crystal & symmetry & system & method & remark & result & experiment \\
\hline
(10$\bar{1}$0)-oriented hexagonal iron tetraboride surface & P6$_{3}$/mmc, hexagonal & 7.4 Å thick film & DFT-r2SCAN & - & surface energy 2.24 J/m2 & - \\
orthorhombic Sn$_{2}$Ge$_{6}$Se$_{6}$TeS & Imm2, orthorhombic & - & DFT-PBEsol & doubtful: the cell and its end members may not have kept one structure & energy of mixing from SnGe3Se3Te and SnGe3Se3S in the Amm2 structure 6.604 meV/atom & - \\
NaTaOCl4 & C2/m & sheet, 1 layer & r2SCAN+rVV10 & - & ionization potential 8.23 eV & - \\
(0 1 0)-oriented monoclinic Sc$_{2}$MnFeCGe$_{2}$ surface & Cm, monoclinic & 5.5 Å thick film & DFT-HSE06 & doubtful & work function 4.13 eV & - \\
triclinic Y$_{6}$As$_{2}$PTe$_{3}$ & P$\bar{1}$, triclinic & - & HISS & - & density of states within about 0.4 eV of the Fermi level 0.293 states/eV per atom & - \\
Pd3CuZn & Cmcm & (001) surface, 8.1 Å film & rVV10 & doubtful: it includes the strain energy of another functional's geometry & surface energy 1.61 J/m2 & - \\
(1 1 1)-oriented fluorite ceria surface & - & 6.2 Å thick film & r2SCAN+SOC & - & surface energy 0.86 J/m2 & CeO2 (Fm-3m): mean surface energy 1.16 J/m² (surface enthalpy, anhydrous surface, averaged over facets, calorimetry on nanoparticles) \\
tetragonal RuRhPt$_{2}$Al$_{4}$ & P4mm, tetragonal & - & PET-MAD-S 1.6 (machine-learned potential) & - & shear modulus (Hill average) 74.20 GPa; Young's modulus (Hill average) 195.8 GPa; elastic constant C11 229.4 GPa; elastic constant C12 175.7 GPa; elastic constant C13 132.5 GPa; elastic constant C33 284.4 GPa & - \\
tetragonal Ba$_{2}$ScO$_{4}$ & I4/mmm, tetragonal & - & r2SCAN+rVV10 & - & formation energy -3.07 eV/atom & - \\
Zr3Ti2NbNi9 & Cm & - & DFT-PBEsol & - & density of states within about 0.4 eV of the Fermi level 0.857 states/eV per atom; energy of mixing from Ti2Nb4Ni9 and Zr4Ti2Ni9 in the Cm structure 6.472 meV/atom & - \\
Lu$_{2}$ZrO$_{5}$ & - & film, in (001) orientation,, roughly 11 angstroms thick, using the ordered phase's crystallographic axes, outermost lutetium atoms replaced by yttrium & vdW-DF2 & - & electron affinity 1.42 eV & - \\
orthorhombic RuAl$_{6}$ & Cmcm, orthorhombic & - & optB88-vdW & - & density of states within about 0.4 eV of the Fermi level 0.277 states/eV per atom & - \\
orthorhombic Y$_{3}$ScO$_{6}$ & Cmc2$_{1}$, orthorhombic & neutral Y on the Sc site, 40-atom supercell, elemental reference states & DFT-PBEsol & - & formation energy 0.44 eV & - \\
La5FeAg2 & Pbam & - & AM05 & doubtful: it includes the strain energy of another functional's geometry & formation energy -0.05 eV/atom & - \\
hexagonal Sc$_{3}$GeN$_{2}$ & P6$_{3}$/mmc, hexagonal & - & rVV10 & - & density of states within about 0.4 eV of the Fermi level 0.233 states/eV per atom & - \\
La6SbBi5 & C2/m & - & DFT-PBEsol & - & formation energy -1.10 eV/atom & - \\
(10$\bar{1}$1)-oriented trigonal RaAs$_{2}$O$_{6}$ surface & P$\bar{3}$1m, trigonal & 10.4 Å thick film & HISS & - & calculated band gap 5.78 eV & - \\
tetragonal AlZrTaO$_{6}$ & P4$_{2}$nm, tetragonal & neutral vacant O site (site 3 of 3), 36-atom supercell, elemental reference states & DFT-HSE06 & doubtful: this method may have relaxed the cell to another structure than the given one & formation energy 6.66 eV & - \\
La5PdCu2 & Fmmm & Au substituting for Pd, 1 in 4 & OFR2 & - & density of states within about 0.4 eV of the Fermi level 1.242 states/eV per atom & - \\
cubic Mg$_{6}$NiO$_{8}$ & Fm$\bar{3}$m, cubic & neutral vacant Mg site, calculated in a cell of 30 atoms & r2SCAN+rVV10 & - & net spin moment of the cell 2 μB; largest spin moment on one atom 0.286 μB & - \\
ScInAl & - & film, in (11$\bar{2}$0) orientation,, ≈14 Å thick, Al → Mg substitution at the outermost Al sites & N12 & - & work function 3.88 eV & - \\
(1 0 0)-oriented tetragonal Rh$_{2}$Pd surface & I4/mmm, tetragonal & 8.1 Å thick film & WC & - & density of states within about 0.2 eV of the Fermi level 1.865 states/eV per atom & - \\
(0 1 0)-oriented monoclinic Ga$_{2}$AlAsSe$_{3}$ surface & Cm, monoclinic & 7.7 Å thick film & DFT-r2SCAN & doubtful: the cells may differ in a second way, such as a distortion that only some of them made, so their differences needn't come from the stated change & electron affinity 4.06 eV & - \\
MnFe2Co3 & P4/mmm & - & MEAM (force field) & without LO-TO splitting & highest zone-center phonon 288 cm-1 & - \\
(1 0 0)-oriented monoclinic Rh$_{7}$In$_{3}$ surface & C2/m, monoclinic & 13.7 Å thick film & r2SCAN+D3(BJ)+SOC & - & density of states within about 0.2 eV of the Fermi level 1.150 states/eV per atom & - \\
tetragonal Sr$_{2}$Ir$_{2}$GaGe & P4mm, tetragonal & Zn dopant on a Ge site, 1 of 4 replaced & DFT-r2SCAN & - & lattice constant a 4.328 Å; lattice constant c 7.545 Å; mean distance from the doped site to its 4 nearest neighbours 2.563 Å; change in volume per atom 0.985 % & - \\
tetragonal Fe$_{2}$CoAuN & P4/mmm, tetragonal & - & DFT-PBEsol & - & calculated band gap 0.00 eV & - \\
rhombohedral As$_{3}$Se$_{2}$ & R$\bar{3}$m, rhombohedral & neutral vacant As site (3-fold site), 35-atom cell, As-rich growth conditions & PET-OMat-S (machine-learned potential) & doubtful: it includes the strain energy of another functional's geometry & formation energy 0.54 eV & - \\
orthorhombic TaNb$_{2}$Mo$_{3}$ & Cmm2, orthorhombic & - & DFT-r2SCAN & - & lattice constant a 3.205 Å; lattice constant b 4.613 Å; lattice constant c 13.56 Å & - \\
cubic Ir$_{3}$Sn$_{7}$ & Im$\bar{3}$m, cubic & Pt dopant on an Ir site, 1 of 12 replaced & SevenNet-0 (machine-learned potential) & - & substitution energy -0.40 eV & - \\
Hf3Zr3Fe8In2 & Cm & - & DFT-r2SCAN & - & density 10.16 g/cm³; mean distance to the nearest neighbour 2.651 Å; lattice constant a 14.63 Å; lattice constant b 4.410 Å; lattice constant c 7.641 Å; β of the conventional cell 100.0 ° & - \\
N16 Pb1 Y15 & Im-3m, #229 & - & MS0 & - & calculated gap between filled and empty levels 0.000 eV & - \\